* reaction SiH3Br* → SiH3* + Br* on ScSi(010): non-spin-polarized r²SCAN+rVV10//rev-vdW-DF2 in VASP (remark: the same calculation in rev-vdW-DF2 missed its lab check; these minima needn't be the lowest) forward activation energy from the local minimum immediately preceding the transition state 0.016 eV, reverse barrier height measured from the first local minimum past the saddle point 0.544 eV
* the reaction Ti(N(CH3)2)2(NH2)Cl* → Ti(N(CH3)2)2(NH2)* + Cl* on TiN(100): non-spin-polarized r²SCAN+rVV10//rev-vdW-DF2 (remark: the same calculation in rev-vdW-DF2 missed its lab check; these minima needn't be the lowest) forward activation energy from the local minimum immediately preceding the transition state 0.607 eV, reverse barrier height measured from the first local minimum past the saddle point 0.210 eV